Computed values

A P atom (bonded to 3 H, and to Hf of the surface) of intact adsorbed PH3 on amorphous HfO₂ with 6.7 F atoms/nm² (surface coverage 0.84 nm⁻²) was studied in r2SCAN ΔSCF on r2SCAN+rVV10 geometries (remark: its lab check passed, but had no case like this; one small patch, and a learned potential made the glass; the surface is metastable, as it has a lower form; a bond of the surface opens), where its P 2p3/2 binding energy (referenced to the vacuum level of the adsorbate-free surface, calibrated to one measured line) equals 137.28 eV.